Q: What does r2SCAN on r2SCAN+rVV10 geometries give for a surface W atom (bonded to 10 W, and to Ti of the adsorbate; level with the adsorbate-free surface's top heavy atom; one of 2 alike) beside the adsorbed product of the step TiCl3* → TiCl2* + Cl* (earlier: TiCl4 dissociates at its bond to Cl) on bare W(110) (coverage 0.88 per nm²) (remark: the product may have lower forms)?
A: The Bader charge of W (ground state) is -0.18 e and the Bader charge of W (with the core hole, counting its charge) is -0.81 e.